Computed values

Compound & Theory & Remark & Result \\
\hline
Ru(PF3)5* → Ru(PF3)4* + PF3* on Ru(0001) & harmonic transition-state theory on r2SCAN+rVV10//rev-vdW-DF2 & the same calculation in rev-vdW-DF2 missed its lab check on barriers; the saddle is mainly another motion than the bond's breaking & base-10 logarithm of the forward reaction rate constant in s⁻¹ at 200 °C 9.8; base-10 logarithm of the forward reaction rate constant in s⁻¹ at 300 °C 10.0; base-10 logarithm of the forward reaction rate constant in s⁻¹ at 400 °C 10.2; log10 of the reverse rate constant in s⁻¹ at 300 °C, per site at unit coverages -19.6; log10 γ at 300 °C, γ = reaction probability per gas-surface collision -1.5 \\
Al(CH3)2F* → Al(CH3)2* + F* on Al/Rh-terminated RhAl(110) & harmonic transition-state theory on optB88-vdW//rev-vdW-DF2 & the same calculation in rev-vdW-DF2 missed its lab check on barriers & base-10 logarithm of the forward reaction rate constant in s⁻¹ at 200 °C 5.6; base-10 logarithm of the forward reaction rate constant in s⁻¹ at 300 °C 7.3; base-10 logarithm of the forward reaction rate constant in s⁻¹ at 400 °C 8.5; log10 of the reverse rate constant in s⁻¹ at 300 °C, per site at unit coverages 13.1; log10 γ at 300 °C, γ = reaction probability per gas-surface collision 0.0 \\
H loss from SiH3N(C(CH3)(NCH(CH3)2))(CH(CH3)2)* to give SiH2N(C(CH3)(NCH(CH3)2))(CH(CH3)2)* + H* on NiSi(111) (Ni/Si-terminated) & harmonic transition-state theory on rev-vdW-DF2 & this method missed its lab check on barriers & base-10 logarithm of the forward reaction rate constant in s⁻¹ at 200 °C 10.8; base-10 logarithm of the forward reaction rate constant in s⁻¹ at 300 °C 11.1; base-10 logarithm of the forward reaction rate constant in s⁻¹ at 400 °C 11.3; log10 of the reverse rate constant in s⁻¹ at 300 °C, per site at unit coverages -1.7; log10 γ at 300 °C, γ = reaction probability per gas-surface collision 0.0 \\
CH3CH* → CH3* + CH* on Mo(321) & harmonic transition-state theory on r2SCAN+rVV10//rev-vdW-DF2 & the same calculation in rev-vdW-DF2 missed its lab check on barriers & base-10 logarithm of the forward reaction rate constant in s⁻¹ at 200 °C 4.8; base-10 logarithm of the forward reaction rate constant in s⁻¹ at 300 °C 6.2; base-10 logarithm of the forward reaction rate constant in s⁻¹ at 400 °C 7.3; log10 of the reverse rate constant in s⁻¹ at 300 °C, per site at unit coverages -3.4 \\
reaction of adsorbed Ta(CH3O)(NH) with adsorbed H to form adsorbed Ta(NH) and CH3OH on the N-terminated (10-11) surface of ε-TaN & harmonic transition-state theory on r2SCAN+rVV10//rev-vdW-DF2 & the same calculation in rev-vdW-DF2 missed its lab check on barriers; only an estimate, as no saddle converged & log10(k_f/s⁻¹) at 200 °C, per site at unit coverages -15.3; log10(k_f/s⁻¹) at 300 °C, per site at unit coverages -10.2; log10(k_f/s⁻¹) at 400 °C, per site at unit coverages -6.6; log10 of the reverse rate constant in s⁻¹ at 300 °C, per site at unit coverages 9.6 \\
the reaction CH3NH2* → CH2NH2* + H* on Co(0001) & harmonic transition-state theory on rev-vdW-DF2 & this method missed its lab check on barriers & base-10 logarithm of the forward reaction rate constant in s⁻¹ at 200 °C 4.1; base-10 logarithm of the forward reaction rate constant in s⁻¹ at 300 °C 5.6; base-10 logarithm of the forward reaction rate constant in s⁻¹ at 400 °C 6.6; log10 of the reverse rate constant in s⁻¹ at 300 °C, per site at unit coverages 5.2; log10 γ at 300 °C, γ = reaction probability per gas-surface collision -2.3 \\
surface reaction CH2NH* → CH2N* + H* on the Al-terminated γ-TiAl(110) surface & harmonic transition-state theory on RPBE//rev-vdW-DF2 & - & base-10 logarithm of the forward reaction rate constant in s⁻¹ at 200 °C 10.0; base-10 logarithm of the forward reaction rate constant in s⁻¹ at 300 °C 10.6; base-10 logarithm of the forward reaction rate constant in s⁻¹ at 400 °C 11.1; log10 of the reverse rate constant in s⁻¹ at 300 °C, per site at unit coverages 0.6; log10 γ at 300 °C, γ = reaction probability per gas-surface collision -1.4 \\
the reaction SiCl2CH3* → SiClCH3* + Cl* on Co/Si-terminated CoSi(100) & harmonic transition-state theory on rev-vdW-DF2 & this method missed its lab check on barriers & base-10 logarithm of the forward reaction rate constant in s⁻¹ at 200 °C 11.6; base-10 logarithm of the forward reaction rate constant in s⁻¹ at 300 °C 11.8; base-10 logarithm of the forward reaction rate constant in s⁻¹ at 400 °C 12.0; log10 of the reverse rate constant in s⁻¹ at 300 °C, per site at unit coverages 12.2 \\